Calculated properties

| crystal | symmetry | system | method | result |
|---|---|---|---|---|
| tetragonal GaCuSi₂P₄ | I4̄2m | - | r2SCAN | formation energy -0.3 eV per atom |
| orthorhombic Al₈AcSr₃ | Pmma | - | r2SCAN | density 3.84 g/cm³; cohesive energy 3.45 eV/atom; states at Fermi level 0.303 per eV per atom |
| orthorhombic InMgLiTeO₆ | Pna2₁ | - | HSE06 | computed least direct gap 3.75 eV |
| orthorhombic Ni₇Sr₁₄O₂₇ | Immm | V_{O}⁰ defect | r2SCAN | change of the net moment by a vacancy 0.36 μB |
| (502̄)-oriented monoclinic Rh₅Si₄ surface | P2₁/m | - | r2SCAN | surface energy 2.0 J/m² |
| rhombohedral Zn₃NiMo₆N₂ | R32 | - | r2SCAN | computed band gap 0.0 eV |
| Fe3BO6 | Pnma | - | r²SCAN+U | density 4.74 g/cm³; energy above competing phases 3 meV/atom |
| Sc4Ge3Se | Cmcm | - | r2SCAN | bulk modulus 93 GPa |